DFT results

Formula	Space group	System	Theory	Result
Bi2SeTe2	#160	2D slab, 1-layer	PBE+D3(BJ)	mean NN distance 3.014 Å; thickness between the outermost atoms 7.444 Å; length of lattice vector a 4.269 Å
nickel monosilicide	-	(001)-cut slab, thickness of about 11 Å, with substitution of the outermost Ni by Pd	DFT-PBEsol	mean NN distance 2.275 Å; thickness between the outermost atoms 10.04 Å; nearest-neighbor distance between a substituted site and the rest of the film 2.402 Å
MgBi2TiO6	#148	(11-20) surface, 5.6 Å thin film	DFT-PBEsol	mean NN distance 1.962 Å; distance between the top and bottom atomic planes of the slab 5.530 Å; shortest interatomic distance d_min 1.726 Å
tungsten phosphide	#187	(11-20) surface, 4.8 Å thin film	DFT-PBEsol	mean NN distance 2.419 Å; distance between the top and bottom atomic planes of the slab 3.718 Å; shortest interatomic distance d_min 2.357 Å
SnBiSbS4	#160	2D slab, 1-layer	rev-vdW-DF2	mean NN distance 2.784 Å; thickness between the outermost atoms 10.02 Å; length of lattice vector a 3.996 Å
Pb2TeS	#166	(11-20) surface, 8.9 Å thin film	DFT-PBE	mean NN distance 2.842 Å; distance between the top and bottom atomic planes of the slab 7.149 Å; shortest interatomic distance d_min 2.750 Å
low cristobalite (silica)	-	(100) surface, 7.6 Å thin film	DFT-PBE	mean NN distance 1.638 Å; distance between the top and bottom atomic planes of the slab 4.627 Å; shortest interatomic distance d_min 1.632 Å
cadmium	#139	(001) surface, 13.1 Å thin film	DFT-r2SCAN	mean NN distance 2.964 Å; distance between the top and bottom atomic planes of the slab 11.65 Å; shortest interatomic distance d_min 2.898 Å
Pb2SnS2Te	#156	(11-20) surface, 6.5 Å thin film	DFT-PBE	mean NN distance 2.710 Å; distance between the top and bottom atomic planes of the slab 4.566 Å; shortest interatomic distance d_min 2.536 Å
InGaS2	-	2D slab	DFT-PBE	mean NN distance 2.407 Å; thickness between the outermost atoms 4.982 Å; length of lattice vector a 3.757 Å; lattice parameter b 6.540 Å; mean bond length at the Ga site for 4-fold coordination 2.443 Å; mean bond length at the In site for 4-fold coordination 2.573 Å
TaAsBr	#160	2D slab, layer count 3	PBE+D3(BJ)	mean NN distance 2.606 Å; thickness between the outermost atoms 16.08 Å; average interlayer distance d 6.316 Å
δ′-niobium nitride	#194	(10-10) surface, 7.7 Å thin film	DFT-PBEsol	mean NN distance 2.138 Å; distance between the top and bottom atomic planes of the slab 6.406 Å; shortest interatomic distance d_min 2.111 Å
Ru2Pt	Immm	(001) surface, 12.4 Å film	DFT-PBE	mean NN distance 2.646 Å; distance between the top and bottom atomic planes of the slab 10.66 Å; shortest interatomic distance d_min 2.621 Å
ScCu2GaO4	#164	(11-20) surface, 7.7 Å thin film	DFT-r2SCAN	mean NN distance 1.870 Å; distance between the top and bottom atomic planes of the slab 6.273 Å; shortest interatomic distance d_min 1.815 Å
GaSBr	#59	2D slab, layer count 2	rev-vdW-DF2	mean NN distance 2.463 Å; thickness between the outermost atoms 13.33 Å; average interlayer distance d 7.739 Å
Ru3Ag	#123	(110) surface, 3.8 Å thin film	DFT-PBEsol	mean NN distance 2.543 Å; distance between the top and bottom atomic planes of the slab 2.083 Å; shortest interatomic distance d_min 2.467 Å
IrSbTe	#29	(100) surface, 6.4 Å thin film	DFT-PBEsol	mean NN distance 2.579 Å; distance between the top and bottom atomic planes of the slab 4.729 Å; shortest interatomic distance d_min 2.566 Å
BeCd4Se2Te3	#8	(010) surface, 4.3 Å thin film	DFT-r2SCAN	mean NN distance 2.500 Å; distance between the top and bottom atomic planes of the slab 3.333 Å; shortest interatomic distance d_min 2.154 Å
Sb4SeTe5	#10	2D slab, 1-layer	PBE+D3(BJ)	mean NN distance 2.993 Å; thickness between the outermost atoms 7.413 Å; length of lattice vector a 4.197 Å; lattice parameter b 7.270 Å
C54 titanium digermanide	#70	(100) surface, 6.2 Å thin film	DFT-PBEsol	mean NN distance 2.543 Å; distance between the top and bottom atomic planes of the slab 5.058 Å; shortest interatomic distance d_min 2.506 Å
CoNi6	C2/m	(100) surface, 14.9 Å film	DFT-PBEsol	mean NN distance 2.412 Å; distance between the top and bottom atomic planes of the slab 13.91 Å; shortest interatomic distance d_min 2.353 Å
Cd2SSe	#156	(11-20) surface, 8.4 Å thin film	DFT-PBEsol	mean NN distance 2.510 Å; distance between the top and bottom atomic planes of the slab 6.952 Å; shortest interatomic distance d_min 2.450 Å
A-type yttrium oxide	#164	(0001) surface, 11.8 Å thin film	DFT-PBE	mean NN distance 2.279 Å; distance between the top and bottom atomic planes of the slab 10.13 Å; shortest interatomic distance d_min 2.201 Å
TiSnO4	#31	(100) surface, 7.7 Å thin film	DFT-PBEsol	mean NN distance 1.911 Å; distance between the top and bottom atomic planes of the slab 6.707 Å; shortest interatomic distance d_min 1.785 Å